Calculated properties

| Crystal | Symmetry | Theory | Result |
|---|---|---|---|
| Sc<sub>2</sub>NiSi<sub>3</sub> | Fmmm, No. 69 | r²SCAN | Bader partial charge averaged over Sc sites 1.59 e; Bader partial charge averaged over Ni sites -1.16 e; Bader partial charge averaged over Si sites -0.68 e |
| Cr<sub>4</sub>O<sub>2</sub>SeS | Pm, No. 6 | r²SCAN | Bader partial charge averaged over Cr sites 1.28 e; Bader partial charge averaged over O sites -1.34 e; Bader partial charge averaged over Se sites -1.16 e; Bader partial charge averaged over S sites -1.28 e |
| Zr4PdCu3 | Cm | r²SCAN | Bader partial charge averaged over Zr sites 1.33 e; Bader partial charge averaged over Pd sites -1.70 e; Bader partial charge averaged over Cu sites -1.20 e |
| NbNi2TeSe | Pnma | r2SCAN+rVV10 | Bader partial charge averaged over Ni sites -0.33 e; Bader partial charge averaged over Nb sites 1.40 e; Bader partial charge averaged over Te sites -0.09 e; Bader partial charge averaged over Se sites -0.64 e |
| RbAg<sub>2</sub>PSeS<sub>3</sub> | Cm, No. 8 | r²SCAN | Bader partial charge averaged over Rb sites 0.81 e; Bader partial charge averaged over Ag sites 0.42 e; Bader partial charge averaged over P sites 1.29 e; Bader partial charge averaged over Se sites -0.53 e; Bader partial charge averaged over S sites -0.81 e |
| Au<sub>3</sub>Ga | Imm2, No. 44 | r²SCAN | Bader partial charge averaged over Au sites -0.25 e; Bader partial charge averaged over Ga sites 0.76 e |
| Na<sub>3</sub>Cd<sub>2</sub>PtO<sub>6</sub> | C2/m, No. 12 | r²SCAN | Bader partial charge averaged over Na sites 0.87 e; Bader partial charge averaged over Cd sites 1.24 e; Bader partial charge averaged over Pt sites 1.71 e; Bader partial charge averaged over O sites -1.13 e |
| Th<sub>2</sub>TaVN<sub>6</sub> | P2<sub>1</sub>/c, No. 14 | r²SCAN | Bader partial charge averaged over Th sites 2.51 e; Bader partial charge averaged over Ta sites 2.58 e; Bader partial charge averaged over V sites 2.08 e; Bader partial charge averaged over N sites -1.61 e |